{"compound": "trigonal Cs₂La₂CoS₅", "space_group": "#156", "method": "r²SCAN+rVV10", "density [g/cm³]": 4.33, "energy above competing phases [meV/atom]": 83, "cohesive energy [eV/atom]": 4.81}
{"compound": "cubic CsFeO₂", "method": "r²SCAN+U", "density [g/cm³]": 4.71, "energy above competing phases [meV/atom]": 23}
{"compound": "hexagonal CePtSn", "space_group": "#186", "method": "r2SCAN", "density [g/cm³]": 10.55, "energy above competing phases [meV/atom]": 69, "cohesive energy [eV/atom]": 5.35, "states at Fermi level [per eV per atom]": 1.25}
{"compound": "hexagonal RbSc(SeO₃)₂", "space_group": "#186", "method": "PBE", "density [g/cm³]": 3.58, "energy above competing phases [meV/atom]": -49, "cohesive energy [eV/atom]": 4.64}
{"compound": "cubic Tl₂MnF₆", "space_group": "#225", "method": "r²SCAN+U", "density [g/cm³]": 6.27}
{"compound": "rhombohedral Na₂LiAlF₆", "space_group": "#148", "method": "r2SCAN", "density [g/cm³]": 3.09, "energy above competing phases [meV/atom]": 8, "cohesive energy [eV/atom]": 4.69}
{"compound": "hexagonal YAuIn", "space_group": "#189", "method": "PBE", "density [g/cm³]": 9.55, "energy above competing phases [meV/atom]": -54, "cohesive energy [eV/atom]": 3.96, "states at Fermi level [per eV per atom]": 0.383}
{"compound": "rhombohedral FeCo₆Cu", "space_group": "#166", "method": "r2SCAN", "density [g/cm³]": 8.82, "cohesive energy [eV/atom]": 4.58, "states at Fermi level [per eV per atom]": 0.813}
{"compound": "tetragonal Ag₂AuIn₆", "space_group": "#139", "method": "r2SCAN", "density [g/cm³]": 8.49, "energy above competing phases [meV/atom]": 3, "cohesive energy [eV/atom]": 2.76, "states at Fermi level [per eV per atom]": 0.34}
{"compound": "KCu2MoF6", "space_group": "P312", "method": "r²SCAN+U", "density [g/cm³]": 4.07, "energy above competing phases [meV/atom]": 331}
{"compound": "cubic K₂NaTiF₆", "space_group": "#225", "method": "r2SCAN", "density [g/cm³]": 3.00, "energy above competing phases [meV/atom]": -36, "cohesive energy [eV/atom]": 4.62}
{"compound": "La2MoO4F", "space_group": "I4/m", "system": "no spin", "method": "PBE", "density [g/cm³]": 6.19, "cohesive energy [eV/atom]": 6.63}
{"compound": "rhombohedral MgFe₃O₆", "space_group": "#146", "method": "r2SCAN", "density [g/cm³]": 4.83, "energy above competing phases [meV/atom]": 41, "cohesive energy [eV/atom]": 5.11, "states at Fermi level [per eV per atom]": 0.35}
{"compound": "Gd2InSn", "space_group": "I4/mmm", "method": "r2SCAN", "density [g/cm³]": 8.49, "cohesive energy [eV/atom]": 4.12, "states at Fermi level [per eV per atom]": 0.48}
{"compound": "monoclinic FeTiO₃ (iron(II) titanate)", "space_group": "#9", "method": "r²SCAN+U", "density [g/cm³]": 4.79, "energy above competing phases [meV/atom]": 25, "experiment": "FeTiO3 (ilmenite, R-3): density 4.7 g/cm³ (from specific gravity)"}
{"compound": "cubic K₄I₃Br", "space_group": "#221", "method": "r²SCAN+rVV10", "density [g/cm³]": 3.11, "energy above competing phases [meV/atom]": 14, "cohesive energy [eV/atom]": 2.94}